Formula  Space group  Theory  ΔEf [eV per atom]
CsAg3F6  Cmmm  SOGGA  -1.4
Cd4S3Se  Pmn21  r²SCAN  -0.8